DFT-r2SCAN predicts that monoclinic Sr2YVO6 [C2/m] has a computed band gap of 1.93 eV. DFT-HSE06 gives trigonal BaInVF6 [P3m1] a computed band gap of 3.15 eV. DFT-r2SCAN gives Li2PbSnSeS3 [Cm] a mean electron mass of 0.55 electron masses. r²SCAN+U+rVV10 predicts that Mn3VI8 [R-3m] has an energy above hull of 0.0 meV/atom, a density of 5.05 g/cm³ and a formation energy with spin-orbit coupling of -0.811 eV/atom. DFT-r2SCAN gives Sr2MgCu2Zn [Ibam] a wavelength (dip in reflectance) of 690 nm and a reflectance (dip in reflectance) of 70 %. DFT-r2SCAN gives tetragonal ScRu2Sn [P4/mmm] (remark: metallic, and in good metals electrons carry most of the heat) a bulk over shear modulus of 2.05, a longitudinal sound speed of 5.68 km/s, a transverse sound speed of 3.09 km/s, a mean sound speed of 3.45 km/s, a Debye temperature of 406 K and a minimum lattice thermal conductivity of 1.0 W/(m K). r²SCAN+rVV10 predicts that monoclinic Sc3Bi2Se [C2/m] has a field gradient Vzz (Se) of -1.56 ×10²¹ V/m² and a field gradient's asymmetry (Se) of 0.24. r²SCAN shifted to the HSE06 gap gives rhombohedral CsNa2NpF6 [R3] a refractive index at 589 nm (across c) of 1.52 and a refractive index at 589 nm (along c) of 1.53. DFT-HSE06 gives monoclinic Na2NiAlO4 [P2/m] a computed band gap of 1.89 eV. DFT-HSE06 gives As2TeSe2 [C2/m] a computed band gap of 1.00 eV. As measured, As2TeSe2 (amorphous) has an optical gap of 1.0 eV (298 K, photon energy where absorption coefficient is about 8 cm-1, optical transmission). DFT-r2SCAN predicts that hexagonal Th5Pb3 [P6_3/mcm] has a nearest neighbours (Th–Pb) of 3.24 Å and a nearest neighbours (Th–Th) of 3.26 Å. DFT-r2SCAN gives tetragonal TiGa2Al [I-4m2] (remark: metallic, and in good metals electrons carry most of the heat) an electronic thermal conductivity by Wiedemann Franz at 300 K of 67 W/(m K), a bulk over shear modulus of 1.29, a longitudinal sound speed of 6.38 km/s, a transverse sound speed of 3.94 km/s, a mean sound speed of 4.35 km/s, a Debye temperature of 520 K and a minimum lattice thermal conductivity of 1.3 W/(m K). DFT-HSE06 gives rhombohedral Li8SbS6 [R-3] a sizes of the largest moments within atomic spheres (Sb) of 0.15 μB. DFT-r2SCAN gives monoclinic BaMgZn [P2_1/c] a states at the Fermi level of 0.63 per eV per atom. r²SCAN shifted to the HSE06 gap gives orthorhombic Rb2Li5B7O14 [Ama2] an onset of direct absorption at 1 per μm of 6.63 eV, a computed onset above band gap of 0.49 eV, an onset of direct absorption at 10 per μm of 8.17 eV, a direct absorption at 589 nm of 0.00 per μm and an efficiency of an ideal solar cell 0.5 μm thick by direct absorption of 0.0 %. DFT-r2SCAN gives monoclinic K2ZrGe2O7 [C2/c] a hole mass (at 2° from a) of 2.8 m_e, a hole mass (along b) of 6.0 m_e and a hole mass (at 2° from the normal to the ab plane) of 13 m_e.